Sc₂ZrN₃ (scandium zirconium nitride) [Immm, #71], (001)-oriented surface, 9.5 Å thick by MS-B86bl => work function 1.91 eV